Simulation summary

Fe₅B (iron boride) (space group Cmcm), double counting: fixed, kelvin: 600 | PBEsol+DMFT at 600 K with a fixed double counting | magnetic ions' share of the states at the poorer edge of the gap by DMFT, taken as 0 if there is no gap or a wide band sets it: 0.0 %
LaCu3Ru4O12 (space group Im-3), double counting: fixed, kelvin: 600 | PBEsol+DMFT at 600 K with a fixed double counting | magnetic ions' share of the states at the poorer edge of the gap by DMFT, taken as 0 if there is no gap or a wide band sets it: 0.0 %
alpha-Cr₂O₃, double counting: following, kelvin: 600 | PBEsol+DMFT at 600 K | magnetic ions' share of the states at the poorer edge of the gap by DMFT, taken as 0 if there is no gap or a wide band sets it: 82 %
4H-SrMnO₃ (space group P6₃/mmc), double counting: following, kelvin: 600 | PBEsol+DMFT at 600 K | magnetic ions' share of the states at the poorer edge of the gap by DMFT, taken as 0 if there is no gap or a wide band sets it: 61 %